Calculated properties

Bi<sub>2</sub>Ga<sub>2</sub>InP in P3m1
functional: PBEsol+D3(BJ)
density of states within about 0.2 eV of the Fermi level: 0.150 states/eV per atom

Ti2NiAl8 in P4/mmm
functional: r²SCAN+SOC
volume: 15.3 Å³/atom

VRuIrGa in F-43m
functional: DFT (PBEsol)
elastic constant C12: 232.3 GPa
elastic constant C44: 111.0 GPa
largest spin moment on one atom: 0.916 μB
Poisson's ratio (Hill average): 0.367
longitudinal speed of sound in a polycrystal: 5.330 km/s
transverse speed of sound in a polycrystal: 2.446 km/s

SnZr<sub>3</sub> in Pm-3m
functional: DFT (PBEsol)
density of states within about 0.2 eV of the Fermi level: 1.262 states/eV per atom
mean Fermi velocity: 3.111 10⁵ m/s

AsCa<sub>2</sub>Pd<sub>3</sub> in R-3m
functional: hybrid DFT (HSE06)
density of states within about 0.2 eV of the Fermi level: 0.473 states/eV per atom

Co<sub>5</sub>Pd in P-3m1, at 15 GPa
functional: PBEsol+SOC
density of states within about 0.2 eV of the Fermi level: 1.072 states/eV per atom
largest spin moment on one atom: 1.691 μB
largest orbital moment on one atom, in size: 0.080 μB

CoGeNi<sub>2</sub>PtSi in P4mm
functional: mBEEF
density of states within about 0.4 eV of the Fermi level: 0.655 states/eV per atom

WC-type SeZr
functional: WC
volume: 19.8 Å³/atom

ordered LiCaAs<sub>0.5</sub>P<sub>0.5</sub> in P-4m2
functional: DFT (PBEsol)
mean electronic relative permittivity: 6.500
long-wavelength refractive index (mean over directions): 2.549
birefringence (extraordinary less ordinary index): 0.002

ordered Sc<sub>0.5</sub>In<sub>0.25</sub>Ga<sub>0.25</sub>N in R3m, +1.6% uniaxial strain along [0001]
functional: SCAN+rVV10
energy relative to the unstrained cell: 3.256 meV/atom
uniaxial stress, positive in tension: 6.332 GPa

W3NbC4 in P-6m2
functional: revTPSS
formation energy: -0.26 eV/atom

AuIr<sub>2</sub> in Fd-3m
functional: hybrid DFT (HSE06)
net magnetic moment: 0.50 μB/atom

NbTaV<sub>3</sub> in Cm, at 9 GPa
functional: DFT (r2SCAN)
computed band gap: 0.00 eV

Cs2ZrCl6 in P-3m1
functional: DFT (PBEsol)
mean electronic relative permittivity: 3.184
long-wavelength refractive index (mean over directions): 1.784
birefringence (extraordinary less ordinary index): -0.032

ordered Ta<sub>0.5</sub>Nb<sub>0.5</sub>Mo<sub>5</sub> in C2/m
functional: r²SCAN+SOC
density of states within about 0.4 eV of the Fermi level: 0.501 states/eV per atom

AgCu<sub>5</sub> in P4/mmm, at 10 GPa
functional: BEEF-vdW
density of states within about 0.2 eV of the Fermi level: 0.295 states/eV per atom